Computed values

Hf4ZnInN2 (P-6m2), Al substituting for Zn, 1 in 4
functional: PBEsol
substitution energy: -0.40 eV

Co$_4$IrNb (F-43m, cubic), Mn at the Co position (MnCo), substituted fraction x = 1/16
functional: PBEsol
substitution energy: -0.13 eV

Au$_3$Ba$_2$Si (Pmm2, orthorhombic), Ag at the Au position (AgAu) (next to 2 Si), substituted fraction x = 1/12
functional: SevenNet-l3i5 (machine-learned potential)
substitution energy: 0.85 eV

coesite (silica) (C2/c, monoclinic), Bi at the Si position (BiSi) (site 2 of 2), substituted fraction x = 1/8
functional: MACE-MPA-0 (machine-learned potential)
substitution energy: 6.91 eV